Relaxed structures from a DFT study of the reaction Ti(N(CH3)2)2Cl2* → Ti(CH3NCH2)(N(CH3)2)Cl2* + H* on Al-terminated γ-TiAl(110) precovered with 19.0 Ti per nm²

They can include metastable forms and reference structures, such as a clean host or a free molecule. Learned potentials proposed many of the starting structures, and made any amorphous part.

A slab (Al48Ti62), relaxed in rev-vdW-DF2 with the first 48 atoms held:
110
Lattice="12.1905 0 0 -4.0635 11.2331 0 0 0 30" pbc="T T F"
Al 0 1.404 6
Al 4.064 1.404 6
Al 8.127 1.404 6
Al 0 4.212 6
Al 4.064 4.212 6
Al 8.127 4.212 6
Al 0 7.021 6
Al 4.064 7.021 6
Al 8.127 7.021 6
Al 0 9.829 6
Al 4.064 9.829 6
Al 8.127 9.829 6
Ti 2.032 0 7.404
Ti 6.095 0 7.404
Ti 10.159 0 7.404
Ti 2.032 2.808 7.404
Ti 6.095 2.808 7.404
Ti 10.159 2.808 7.404
Ti -2.032 5.617 7.404
Ti 2.032 5.617 7.404
Ti 6.095 5.617 7.404
Ti -2.032 8.425 7.404
Ti 2.032 8.425 7.404
Ti 6.095 8.425 7.404
Al 0 1.404 8.808
Al 4.064 1.404 8.808
Al 8.127 1.404 8.808
Al 0 4.212 8.808
Al 4.064 4.212 8.808
Al 8.127 4.212 8.808
Al 0 7.021 8.808
Al 4.064 7.021 8.808
Al 8.127 7.021 8.808
Al 0 9.829 8.808
Al 4.064 9.829 8.808
Al 8.127 9.829 8.808
Ti 2.032 0 10.212
Ti 6.095 0 10.212
Ti 10.159 0 10.212
Ti 2.032 2.808 10.212
Ti 6.095 2.808 10.212
Ti 10.159 2.808 10.212
Ti -2.032 5.617 10.212
Ti 2.032 5.617 10.212
Ti 6.095 5.617 10.212
Ti -2.032 8.425 10.212
Ti 2.032 8.425 10.212
Ti 6.095 8.425 10.212
Al -0.002 1.403 11.614
Al 4.066 1.407 11.615
Al 8.127 1.405 11.605
Al 0.001 4.204 11.612
Al 4.062 4.211 11.618
Al 8.128 4.218 11.611
Al 0 7.022 11.604
Al 4.061 7.02 11.614
Al 8.13 7.024 11.614
Al 0.001 9.835 11.612
Al 4.065 9.821 11.613
Al 8.125 9.827 11.618
Ti 2.029 0.007 12.992
Ti 2.034 2.8 13.003
Ti 6.104 2.822 12.979
Ti 10.15 2.811 12.976
Ti -2.018 5.614 12.971
Ti 2.021 5.603 12.974
Ti 6.093 5.625 12.991
Ti -2.023 8.438 12.979
Ti 2.023 8.428 12.976
Ti 6.097 8.417 13.005
Ti 2.045 11.231 12.972
Ti 6.085 11.219 12.976
Al -0.034 1.402 14.445
Al 4.099 1.411 14.443
Al 8.126 1.408 14.424
Al 0 7.026 14.422
Al 4.028 7.019 14.445
Al 8.163 7.028 14.446
Al -0.007 4.176 14.457
Al 4.056 4.207 14.482
Al 8.141 4.238 14.45
Al 4.057 9.795 14.46
Al 8.121 9.823 14.485
Al 0.013 9.855 14.452
Ti 2.031 0.029 15.784
Ti 2.038 2.768 15.846
Ti 10.108 2.818 15.792
Ti 6.146 2.854 15.79
Ti -1.97 5.606 15.784
Ti 1.971 5.577 15.778
Ti 6.092 5.645 15.773
Ti 1.982 8.437 15.792
Ti -1.982 8.47 15.79
Ti 2.089 11.223 15.786
Ti 6.038 11.194 15.78
Ti 6.099 8.385 15.853
Ti 8.128 1.403 17.221
Ti 0.002 7.019 17.221
Ti -0.377 1.391 17.302
Ti 4.429 1.423 17.3
Ti 0.063 4.144 17.279
Ti 4.082 4.261 17.286
Ti 8.048 4.324 17.269
Ti 3.684 7.01 17.3
Ti 8.5 7.038 17.299
Ti 4.129 9.769 17.281
Ti -0.077 9.932 17.271
Ti 8.144 9.873 17.29
Ti 2.029 1.255 18.131
Ti 6.092 6.828 18.124
